Computed values

r2SCAN with HSE06 band edges run on strontium titanium oxide SrTiO₃ (P4mm, No. 99), titanium on the strontium site (Ti_{Sr}) (remark: further charges may be stable; By its imaginary polar vibration the perfect crystal would distort at 0 K, and these numbers are for the undistorted form) finished: N_unpaired (q = +2) = 0.00, N_unpaired (q = +1) = 1
r2SCAN with HSE06 band edges run on Pb(OH)I (Pnma), H vacancy, in equilibrium with the phases into which the crystal would decompose (remark: further charges may be stable) finished: defect formation energy at mid-gap = 0.39 eV
r²SCAN run on Ba-Sr-Mg compound BaSrMg₂ (Fm3̄m, No. 225), (1 1 1) surface, top layer a half-occupied layer of Sr, then Mg finished: WF = 2.62 eV
r2SCAN with HSE06 band edges run on Ag₂CdSiSe₂S₂ (C2, No. 5), missing silver atom (v_{Ag}), growth conditions giving the lowest defect formation energy finished: defect formation energy at mid-gap = 0.07 eV
r2SCAN with HSE06 band edges run on titanium rhodium iridium arsenide Ti₂RhIrAs₂ (Pm, No. 6), sulfur-for-arsenic substitution (S_{As}), 1b lattice site, (x, y, z) = (0.12, 0.5, 0.88), growth limit where this defect forms most easily (remark: further charges may be stable) finished: defect formation energy at mid-gap = 1.71 eV
r2SCAN+rVV10 run on bismuth indium sulfide Bi₃InS₆ (Cmc2₁, No. 36), (1 3 0) surface, top layer S, then BiS, from the bulk band edges finished: ionization potential = 5.88 eV
r²SCAN run on BaAl(BO3)F2 (P-62c), neutral F vacancy, F-rich finished: energy of formation = 6.85 eV
HSE run on gallium aluminum arsenide Ga₇AlAs₈ (F4̄3m, No. 216), (1 1 0) surface, top layer Ga₄As₄, then Ga₃AlAs₄, from the bulk band edges finished: ionization potential = 5.37 eV